DFT results

Q: What does r2SCAN give for a Zn atom (bonded to 4 O; 3.92 Å from the defect) at interstitial H (charge +1; as a hydroxyl; nearest metals Ga at 2.4 Å, In at 2.7 Å, Zn at 2.9 Å, In at 2.9 Å and Zn at 3.2 Å) in amorphous InGaZnO4 of low density (4.75 g/cm³) (remark: such values missed their lab check; a learned potential made the glass)?
A: The QCC C_Q for Zn-67 is 42.7 MHz and the asymmetry parameter η of the electric field gradient tensor is 0.39.

Q: What does transition-state theory on optB88-vdW//r²SCAN+rVV10 give for the reaction MoCl5 → MoCl4* + Cl* at a full inhibitor layer of hexafluoroacetylacetone (enol) (bound by Hhfac + OH* → C5HO2F6* + H2O; 2.7 per nm²), less one molecule per cell, on amorphous Al2O3 surface with an OH density of 7.2 nm⁻² (cell footprint 1.11 nm², gas pressure set to 10 Pa) (remark: not checked against measurements; in the adsorbed product the ligand only bridges to the surface; one patch of a glass that a learned potential made; the product can fall back, so it assumes a further step that takes 1 s; the slab has a lower form; with estimated vibrations)?
A: The common logarithm of the net per-site reaction rate in s⁻¹ at 250 °C, competition from other reactions ignored is -10.2, the common logarithm of the net per-site reaction rate in s⁻¹ at 400 °C, competition from other reactions ignored is -11.0 and the common logarithm of the net per-site reaction rate in s⁻¹ at 550 °C, competition from other reactions ignored is -11.5.